* CoPdAs6 (C2/m): PBEsol+DMFT theoretical electronic band gap 0.00 eV
* HoOH (F-43m, cubic): PBEsol Voigt–Reuss–Hill shear modulus 77.33 GPa, Young's modulus (Voigt–Reuss–Hill average) 181.0 GPa, stiffness matrix element C44 74.62 GPa, largest on-site spin moment 3.839 μB
* Pd$_7$In$_3$ (C2/m, monoclinic), (110) surface plane, 7.8 Å thick: MACE-MPA-0 (machine-learned potential) specific surface energy 1.32 J m-2
* SrLa$_2$SnO$_6$ (R3, rhombohedral), Ce incorporated on the La sublattice ($\mathrm{Ce_{La}}$) (site 2 of 2), site fraction 1/8: PET-OMat-S+D3(BJ) (machine-learned potential) substitution energy 0.22 eV
* α-silver aluminum oxide, Zn incorporated on the Ag sublattice ($\mathrm{Zn_{Ag}}$), site fraction 1/7: r²SCAN lattice parameter a 2.873 angstrom, cell length c 18.39 angstrom, doped-site bond distance d$_{avg}$, averaged over the 2 nearest neighbours 2.060 angstrom, change in average atomic volume -0.496 %
* B11 TiAu (P4/nmm, tetragonal), (100) surface plane, 9.9 Å thick: r²SCAN specific surface energy 2.00 J m-2
* La$_6$GaSn$_2$, thin (10-10)-oriented layer, film thickness ~7 Å, plane indexed on the ordered lattice: HSE06 theoretical electronic band gap 0.00 eV
* HfSnPtS$_6$ (P312, trigonal), atomically thin sheet, 2 ML: HSE06 EA 4.76 eV
* TiV$_5$Co$_5$Ir (Cm, monoclinic): PBEsol mean separation ⟨d⟩ between titanium and its 14 closest neighbors 2.688 angstrom, mean separation ⟨d⟩ between vanadium and its 14 closest neighbors 2.679 angstrom
* BaO$_4$ (C2/c, monoclinic): PBEsol lowest optical-branch frequency at the BZ center (negative for an imaginary mode) 30.80 cm^-1
* CaPS$_3$, C incorporated on the P sublattice ($\mathrm{C_{P}}$) in a sheet, site fraction 1/6: r²SCAN (remark: doubtful: the cell's symmetry or starting geometry may have kept it from a lower structure) EA 6.60 eV
* Ga$_5$AlAs$_3$Sb$_3$ (P3m1, trigonal), neutral As-on-Ga antisite defect ($\mathrm{As_{Ga}}$) (site 3 of 5), 48-atom supercell, referenced to the pure elements: r2SCAN+SOC (remark: doubtful: it includes the strain energy of another functional's geometry) formation enthalpy 1.77 eV
* YPd$_3$Au$_4$ (I4/mmm, tetragonal), (100) surface plane, 10.2 Å thick: r²SCAN specific surface energy 1.21 J m-2
* TaW$_6$ (I4/mmm, tetragonal), (001) surface plane, 11.1 Å thick: r2SCAN+SOC specific surface energy 4.57 J m-2
* PaCl$_4$ (protactinium tetrachloride) (I4$_1$/amd, tetragonal): LDA+SOC net spin moment 0.08 Bohr magnetons per atom
* W$_2$Cr$_2$CN$_3$ (P-6m2, hexagonal): AM05 electronic density of states near the Fermi level (within about 0.4 eV) 0.557 states/eV per atom
* La3NiAl5 (P31m), neutral Al vacancy (6-fold site), 27-atom cell: r2SCAN+rVV10 electronic density of states near the Fermi level (within about 0.4 eV) 0.614 states/eV per atom
* BeGeAs2 (I-42d), (110) surface, 3.8 Å film: MACE-MPA-0 (machine-learned potential) specific surface energy 0.68 J m-2
* WIr5Al4 (P4/mmm), (110) surface, 4.1 Å film: HSE06 electronic density of states near the Fermi level (within about 0.2 eV) 0.526 states/eV per atom
* Mn3PtN (P-4m2), neutral Pt vacancy, 40-atom cell: HSE06 net spin magnetic moment per cell 0.732 μB, largest on-site spin moment 3.574 μB
* La$_3$Fe$_2$B$_2$N$_3$ (I4/mmm, tetragonal), (100) surface plane, 3.6 Å thick: PBEsol net spin moment 0.38 Bohr magnetons per atom
* Ba$_2$NiP (R3m, rhombohedral), (11-20) surface plane, 6.1 Å thick: mBEEF (remark: doubtful: it includes the strain energy of another functional's geometry) specific surface energy 0.39 J m-2
* KRhF$_6$ (R-3m, rhombohedral): HSE06 largest on-site spin moment 1.354 μB
* MgScIr$_4$Ga$_2$ (P4/mmm, tetragonal), Sn incorporated on the Ga sublattice ($\mathrm{Sn_{Ga}}$) (site 2 of 2), 25% Sn substitution: HSE06 electronic density of states near the Fermi level (within about 0.4 eV) 0.106 states/eV per atom